r2SCAN, for the best-conducting or the mean polarisation gives SrBi intermetallic [Cmcm] an energy of the lowest plasmon for the best-conducting or the mean polarisation of 1.54 eV.
r2SCAN+rVV10, for the best-conducting or the mean polarisation gives NSbZr2 [P6_3/mmc] an energy of the lowest plasmon for the best-conducting or the mean polarisation of 17.32 eV.
r2SCAN, for the best-conducting or the mean polarisation gives Li2PtSi (lithium platinum silicide) [P4_2/mmc] an energy of the lowest plasmon for the best-conducting or the mean polarisation of 3.35 eV.
r2SCAN+rVV10, for the best-conducting or the mean polarisation gives Hf3InN (hafnium indium nitride) [Cmcm] an energy of the lowest plasmon for the best-conducting or the mean polarisation of 15.96 eV.